Calculations on a regular Si-Ge bond near the interface of SiO2 on Ge(001) (0.2 Å into the amorphous SiO2 from interface 2, total charge 0, reaction: Si-Ge + H2 → Si-H + H-Ge) with r2SCAN+rVV10 + transition-state theory with a kT/h prefactor (remark: one path at one site in one model; not checked against measurements) yield a log10 of the ZPE-corrected reverse rate constant in s⁻¹ at 125 °C of -1.7 and a log10 of the ZPE-corrected reverse rate constant in s⁻¹ at 400 °C of 4.5. Calculations on an N vacancy near the Si3N4/GaN interface, polar faces of GaN (6.0 Å into the GaN from interface 2, the N face, (000-1), of GaN against Si3N4, total charge +2, reaction: H in the N vacancy → the vacancy + H on a nearby anion) with r2SCAN + transition-state theory with a kT/h prefactor (remark: one path at one site in one model; the products have a lower arrangement; not checked against measurements) yield a log10 of the ZPE-corrected reverse rate constant in s⁻¹ at 125 °C of 0.2 and a log10 of the ZPE-corrected reverse rate constant in s⁻¹ at 400 °C of 5.6. Calculations on a Si dangling bond (backed by three Si, a centre of the Pb family) near the interface of SiO2 on Si0.75Ge0.25(110) coherently strained to Si (0.7 Å into the Si0.75Ge0.25 from interface 2, total charge +1, reaction: Si-H → bare Si + H in a nearby bond) with HSE06 + transition-state theory with a kT/h prefactor (remark: one path at one site in one model; may include a change elsewhere in the stack; this method missed its lab check) yield a log10 of the ZPE-corrected reverse rate constant in s⁻¹ at 125 °C of 5.2 and a log10 of the ZPE-corrected reverse rate constant in s⁻¹ at 400 °C of 8.6. Calculations on a near-interface N dangling bond with three Ga back bonds for Si3N4 on polar-oriented Al0.25Ga0.75N (0.9 Å into the Al0.25Ga0.75N from interface 2, the N face, (000-1), of Al0.25Ga0.75N against Si3N4, total charge 0, reaction: N• + H2 → N-H + H) with r2SCAN + transition-state theory with a kT/h prefactor (remark: one path at one site in one model; the released atom ends up bonded, not free; not checked against measurements) yield a log10 of the ZPE-corrected reverse rate constant in s⁻¹ at 125 °C of 1.2 and a log10 of the ZPE-corrected reverse rate constant in s⁻¹ at 400 °C of 6.2. With r2SCAN + transition-state theory with a kT/h prefactor, we obtain for V_O near the SiO2/4H-SiC interface, polar (0001) and (000-1) faces (0.9 Å into the amorphous SiO2 from interface 1, the Si face, (0001), of 4H-SiC against SiO2, total charge +1, reaction: Si-H-Si → Si-Si + H on a nearby anion) (remark: one path at one site in one model; the products have a lower arrangement; not checked against measurements) a log10 of the ZPE-corrected reverse rate constant in s⁻¹ at 125 °C of -3.7 and a log10 of the ZPE-corrected reverse rate constant in s⁻¹ at 400 °C of 3.3. Calculations on an O dangling bond (backed by one Si) near the interface of SiO2 on Si(001) (3.8 Å into the amorphous SiO2 from interface 1, total charge 0, reaction: O-H + H′2 → O-H′ + HH′) with r2SCAN + transition-state theory with a kT/h prefactor (remark: one path at one site in one model; the same calculation in HSE06 missed its lab check) yield a log10 of the ZPE-corrected reverse rate constant in s⁻¹ at 125 °C of -22.2 and a log10 of the ZPE-corrected reverse rate constant in s⁻¹ at 400 °C of -7.6. Calculations on a Si dangling bond (backed by two Si and one Ge, a model of the Pb1 centre) near the interface of SiO2 on Si0.5Ge0.5(001) coherently strained to Si (1.0 Å into the Si0.5Ge0.5 from interface 1, total charge +1, reaction: Si-H + H in a bond of the channel → bare Si + H2) with HSE06 + transition-state theory with a kT/h prefactor (remark: one path at one site in one model; this method missed its lab check) yield a log10 of the ZPE-corrected reverse rate constant in s⁻¹ at 125 °C of 3.9 and a log10 of the ZPE-corrected reverse rate constant in s⁻¹ at 400 °C of 7.8. Calculations on a regular Al-O bond near the interface of Al2O3 on cation-terminated In0.5Ga0.5As(001) (1.3 Å into the amorphous Al2O3 from interface 1, the upper cation-terminated (001) face of In0.5Ga0.5As against Al2O3, total charge 0, reaction: among the atoms of Al-O + H2, a step that breaks Ga-O, O-Al, O-Al and H-H and forms Ga-H, In-O and O-H) with r2SCAN+rVV10 + transition-state theory with a kT/h prefactor (remark: one path at one site in one model; a more direct path may be much lower; not checked against measurements) yield a log10 of the ZPE-corrected reverse rate constant in s⁻¹ at 125 °C of 1.5 and a log10 of the ZPE-corrected reverse rate constant in s⁻¹ at 400 °C of 6.4.